Simulation summary

[transition-state theory on rev-vdW-DF2//r2SCAN+rVV10] adsorbate-free amorphous Al₂O₃, reaction Hf(MeCp)2Me(OMe) → Hf(MeCp)2(OMe)* + Me* (Hf(MeCp)2Me(OMe) = methoxo(methyl)bis(methylcyclopentadienyl)hafnium), A = 1.11 nm², P = 10 Pa (remark: this method missed its lab check on sticking probabilities; no saddle was found; one patch of a glass that a learned potential made; the adsorbed molecule has a nearly broken bond; the product can fall back, so it assumes a further step that takes 1 s): log10 of the net turnover frequency in s⁻¹ at 150 °C, neglecting competing reactions = 4.1, log10 of the net turnover frequency in s⁻¹ at 250 °C, neglecting competing reactions = 4.1, log10 of the net turnover frequency in s⁻¹ at 350 °C, neglecting competing reactions = 2.9, log10 of the net turnover frequency in s⁻¹ at 450 °C, neglecting competing reactions = 0.2
[transition-state theory on optB88-vdW//r2SCAN+rVV10] bare Ru(0001), reaction HfCp2Cl2 → Hf(C5H5)2Cl* + Cl* (HfCp2Cl2 = dichlorobis(cyclopentadienyl)hafnium) at a full inhibitor layer of aniline (bound by aniline → C6H6N* + ½ H2; 1.9 per nm²), less one molecule per cell,, 1.57 nm² cell, gas at 10 Pa (remark: not checked against measurements; an unconfirmed saddle; with estimated vibrations): log10 of the net turnover frequency in s⁻¹ at 150 °C, neglecting competing reactions = 2.3, log10 of the net turnover frequency in s⁻¹ at 250 °C, neglecting competing reactions = 0.8, log10 of the net turnover frequency in s⁻¹ at 350 °C, neglecting competing reactions = -1.6